Simulation summary

Within MS-B86bl, the neutral W_Ru defect in WRuGe2 (Fm-3m) (32-atom host supercell, chemical potentials taken from the elemental phases) (remark: doubtful: it includes the strain energy of another functional's geometry) is found to have a formation energy of 0.32 eV.
Within DFT-HSE06, a neutral Sn-on-Si antisite (site 5 of 12) in Sn3GeSi12 (Cm) (32-atom cell, from the pure elements) (remark: doubtful: it includes the strain energy of another functional's geometry) is found to have a formation energy of 0.70 eV.
A neutral Ga vacancy in BaGa (I4/mmm) (64-atom cell, Ba-rich) was studied in DFT-PBEsol, where its formation energy equals 0.39 eV.
Within r²SCAN+D4, the neutral V_Rb defect in ordered Cs1.5Rb0.5CuP (Pm) (32-atom host supercell, chemical potentials taken from the elemental phases) is found to have a formation energy of 0.87 eV.
The neutral Mg_i defect in MgNi2AsO6 (R3) (40-atom host supercell, chemical potentials taken from the elemental phases) was studied in DFT-r2SCAN, where its formation energy equals -3.04 eV.
The neutral V_Zn defect (site 1 of 2) in ZrPt5Zn4 (P4/mmm) (40-atom host supercell, chemical potentials taken from the elemental phases) was studied in DFT-PBEsol, where its formation energy equals 1.74 eV.
A neutral C interstitial in Sc8C3O (R-3m) (48-atom cell, from the pure elements) was studied in DFT-HSE06 (remark: doubtful: it includes the strain energy of another functional's geometry), where its formation energy equals -1.94 eV.
Within DFT-r2SCAN, the neutral V_Cu defect in La3Cu (Imm2) (La-rich limit, 36-atom supercell) (remark: doubtful: this method may have relaxed the cell to another structure than the given one) is found to have a formation energy of 0.35 eV.
Within DFT-PBEsol, a neutral N vacancy in LiMgN (F-43m) (48-atom cell, from the pure elements) is found to have a formation energy of 4.40 eV.
The neutral V_In defect (next to 1 N and 3 P) in In4Al2N3P3 (Cm) (36-atom host supercell, chemical potentials taken from the elemental phases) was studied in SG4 (remark: doubtful: it includes the strain energy of another functional's geometry), where its formation energy equals 2.14 eV.
The neutral P_As defect (next to 4 Ga) in ordered In0.25Ga0.75P0.5As0.5 (P3m1) (32-atom host supercell, chemical potentials taken from the elemental phases) was studied in DFT-PBEsol, where its formation energy equals -0.13 eV.
Within DFT-r2SCAN, the neutral V_Nb defect in NbCuSe2 (P6_3mc) (32-atom host supercell, chemical potentials taken from the elemental phases) is found to have a formation energy of 3.16 eV.
The neutral V_K defect in K2Li2HfSe4 (C2/m) (27-atom host supercell, chemical potentials taken from the elemental phases) was studied in DFT (LDA) (remark: doubtful: it includes the strain energy of another functional's geometry), where its formation energy equals 3.36 eV.
Within DFT-HSE06, the neutral Cu_Ti defect in ordered Zr0.5Ti0.5PdCuAl (P-4m2) (32-atom host supercell, chemical potentials taken from the elemental phases) (remark: doubtful: it includes the strain energy of another functional's geometry) is found to have a formation energy of 1.58 eV.
Within DFT-r2SCAN, the neutral V_Mg defect in C15b MgYNi4 (24-atom host supercell, chemical potentials taken from the elemental phases) is found to have a formation energy of 1.32 eV.
The neutral V_Fe defect in La2FeAlO6 (I4/m) (40-atom host supercell, chemical potentials taken from the elemental phases) was studied in OFR2 (remark: not the ground state; doubtful: it includes the strain energy of another functional's geometry), where its formation energy equals 3.21 eV.